Simulation summary

Pb<sub>2</sub>ZrSnO<sub>6</sub> (No. 38), (100) biaxial strain, ε = -2.25% by GGA-PBEsol -> lattice constant a 4.193 Å, lattice constant b 8.025 Å, lattice constant c 8.116 Å, density 8.759 g/cm³, mean distance to the nearest neighbour 2.118 Å, shortest distance from O to its first shell of neighbours 1.973 Å
Bi2FeAlO6 (P4/mmm) by GGA-PBE -> lattice constant a 3.805 Å, lattice constant c 7.713 Å, density 8.875 g/cm³, mean distance to the nearest neighbour 2.058 Å, shortest distance from Al to its first shell of neighbours 1.896 Å, longest distance from Al to its first shell of neighbours 1.902 Å
RuMnO<sub>4</sub> (No. 65) by GGA-PBEsol (remark: doubtful) -> lattice constant a 6.280 Å, lattice constant b 6.371 Å, lattice constant c 2.913 Å, density 6.269 g/cm³, mean distance to the nearest neighbour 1.891 Å
GeSi2O6 (C2), +1.6% uniaxial strain along [100] by GGA-PBEsol -> lattice constant a 8.798 Å, lattice constant b 4.907 Å, lattice constant c 5.486 Å, density 3.152 g/cm³, mean distance to the nearest neighbour 1.639 Å, shortest distance from O to its first shell of neighbours 1.623 Å
Ba<sub>2</sub>LaNbO<sub>6</sub> (No. 12), (010) biaxial strain, ε = -1.5% by r²SCAN -> lattice constant a 10.37 Å, lattice constant b 6.171 Å, lattice constant c 6.075 Å, density 6.295 g/cm³, mean distance to the nearest neighbour 2.161 Å, shortest distance from La to its first shell of neighbours 2.349 Å
Ta<sub>2</sub>NbWCo<sub>12</sub> (No. 139), (001) biaxial strain, ε = +0.8% by GGA-PBEsol -> lattice constant a 7.228 Å, lattice constant c 7.113 Å, density 12.03 g/cm³, mean distance to the nearest neighbour 2.519 Å, shortest distance from Ta to its first shell of neighbours 2.540 Å, longest distance from Ta to its first shell of neighbours 2.557 Å
HfNb4C2N3 (R3m) by GGA-PBEsol -> lattice constant a 3.136 Å, lattice constant c 38.43 Å, density 9.376 g/cm³, mean distance to the nearest neighbour 2.199 Å
MgZn<sub>3</sub>O<sub>4</sub> (No. 156) by GGA-PBE -> lattice constant a 3.293 Å, lattice constant c 10.52 Å, density 4.782 g/cm³, mean distance to the nearest neighbour 1.999 Å, shortest distance from O to its first shell of neighbours 1.985 Å, longest distance from O to its first shell of neighbours 2.017 Å